Computed values

tetragonal Sr₂CaAg₂ [P4/mbm, #127] by DFT-r2SCAN → D(EF) 0.74 per eV per atom
monoclinic La₃IrGa₃ [C2/m, #12] by DFT-r2SCAN → D(EF) 0.79 per eV per atom
orthorhombic ThRu₂B₂ [Fddd, #70] by DFT-r2SCAN → D(EF) 0.28 per eV per atom
tetragonal La₁₂MgAl₃ [P4/mmm, #123] by DFT-r2SCAN → D(EF) 1.30 per eV per atom
orthorhombic Ir₃Ga [Imm2, #44] by DFT-r2SCAN → D(EF) 0.78 per eV per atom
cubic Cu₃MgNi₄O₁₂ [Im3̄, #204] by r2SCAN+U → D(EF) 0.18 per eV per atom
monoclinic Zr₂TiS₄ [C2/m, #12] by DFT-r2SCAN → D(EF) 0.38 per eV per atom
tetragonal Co₂MnSi [P4/mmm, #123] by DFT-r2SCAN → D(EF) 0.31 per eV per atom
tetragonal La₂Ni₃GaGe₄ [P4̄m2, #115] by DFT-r2SCAN → D(EF) 0.43 per eV per atom
tetragonal ordered Sr₀.₉₃₇₅Ca₀.₀₆₂₅ [P4/mmm, #123] by DFT-r2SCAN → D(EF) 0.69 per eV per atom
Ti13Se24 [P-1] by DFT-r2SCAN → D(EF) 0.41 per eV per atom
orthorhombic Mg₁₄ZnAlO₁₆ [Pmmm, #47] by DFT-r2SCAN → D(EF) 0.019 per eV per atom